Within HSE06 on r2SCAN geometries, an O atom (neighbours Ga at 1.84 Å (which has 3 O), Ga at 1.84 Å (4 O), In at 2.27 Å (5 O); 2.92 Å from the defect) at an O vacancy (charge +1; the missing O was bonded to 1 In, 2 Ga and 1 Zn; nearest metals Ga at 2.0 Å, In at 2.4 Å, Ga at 2.5 Å, Ga at 2.8 Å and Zn at 2.9 Å) in amorphous InGaZnO4 (remark: not checked against measurements; a learned potential made the glass; it may ionize in a larger cell; this form is never the stable one in HSE06) is found to have a ¹⁷O isotropic hyperfine coupling constant of -63.0 MHz, an oxygen-17 principal hyperfine parameter A of smallest magnitude of -52.4 MHz, a ¹⁷O HFC tensor principal value of intermediate magnitude of -53.2 MHz and a ¹⁷O hyperfine coupling Azz (largest-magnitude principal value) of -83.4 MHz.